PET-OMAD-S+D3(BJ) (machine-learned potential) predicts that orthorhombic HgCd2MgSe4 (Pmm2, #25) has a volume per atom of 27 Å^3/atom. PET-OMAD-S (machine-learned potential) gives trigonal VTa2C3 (P-3m1, #164) a volume per atom of 10 Å^3/atom. r2SCAN gives monoclinic Ag4PdNiY6 (C2/m, #12) a volume per atom of 23 Å^3/atom. SevenNet-l3i5 (machine-learned potential) predicts that Mo3WO8 (Pm-3m) has a volume per atom of 11 Å^3/atom. vdW-DF3-opt1 predicts that orthorhombic Hf2BiNaO6 (Imm2, #44) (-2% uniaxial strain along [001]) has a volume per atom of 13 Å^3/atom. PBEsol gives Mn2Fe4Al3In3 (I4/mmm) (remark: doubtful: it relaxed to a cell whose proportions differ from the given one's by over 8%) a volume per atom of 14 Å^3/atom. OFR2 gives cubic SnAuSb (P213, #198) a volume per atom of 24 Å^3/atom. HSE06 gives CdHfO3 (Cmcm) a volume per atom of 12 Å^3/atom. MACE-MPA-0 (machine-learned potential) gives LaYPd2Ga2 (P-3m1) a volume per atom of 22 Å^3/atom. PBEsol gives orthorhombic Ag2Ni3La (Cmmm, #65) a volume per atom of 16 Å^3/atom. EAM (force field) gives tetragonal AgTi2 (I4/mmm, #139) (-1.5% uniaxial strain along [001]) a volume per atom of 18 Å^3/atom. HSE06 predicts that rhombohedral Ga2In3P2Sb3 (R3m, #160) has a volume per atom of 29 Å^3/atom.